4H-SiC, silicon-site gold (Au_{Si}), 4H polytype, charge -2, spin 1/2, on the hexagonal site of Si, about Cs symmetry, nucleus: Au with 4 C at 2.14 to 2.17 Å, part of the defect and with the most spin by PBEsol on HSE06 geometries => Voronoi spin population of the atom 0.224 electrons